harmonic transition-state theory on RPBE//rev-vdW-DF2 gives the reaction Rh(EtCp)(cod)* → Rh(cyclo[C(CHCH3)CHCHCHCH])(cod)* + H* on Rh(211) precovered with 7.9 O per nm² (1.78 nm² cell, cod: 1,5-cyclooctadiene) (remark: the barrier may be too high, as the path starts above the reactants' lowest state; the surface itself rearranges; the layer rearranges into a higher form than its reference, and a lower one may exist; may be too fast, as any rise to the separated fragments isn't counted; the reactant is unbound in this method, so this means little) a log10 k_f(200 °C) in s⁻¹ of -3.4, a log10 k_f(300 °C) in s⁻¹ of -0.5 and a log10 k_f(400 °C) in s⁻¹ of 1.5.
HSE06 (relaxed in HSE06) gives interstitial O in amorphous In-Ga-Zn oxide (In:Ga:Zn = 2:1:2) (at a site where it rests at charge 0 as a peroxide ion, with O bonded to Zn at 1.94 Å, Zn at 1.95 Å, and O bonded to Ga at 1.90 Å, Zn at 2.10 Å) (remark: a learned potential made the glass; not checked against measurements, and a related check on crystals missed; one site in one model; includes a lasting rearrangement of the glass) an ε(0/2-) − E_v of 1.56 eV.
r²SCAN with HSE06 band edges gives a K-on-Mg substitution (KMg) in Mg1 Se8 Zn7 (F-43m) (alloy with an ordered atomic arrangement) (remark: this method missed its lab check) a maximum stable charge state of 1 e and a minimum stable charge state of -1 e.
HSE06 ΔSCF on r²SCAN+rVV10 geometries gives an O atom (in C5H7O2; bonded to C, and to Y of the surface) of reacted acetylacetone (enol) (split into C5H7O2 (on Y) and H (on O)) on fluorinated (111) face of bixbyite-structured Y2O3 carrying 3.1 bridging fluorine atoms per square nanometer (adsorbed at a surface density of 0.52 × 10¹⁴ per cm²) (remark: its lab check passed, but had no case like this; other products may be lower) an O 1s binding energy (referenced to the vacuum level of the adsorbate-free surface, calibrated to one measured line) of 536.22 eV and an O 1s binding energy shift relative to the substrate peak of 2.30 eV.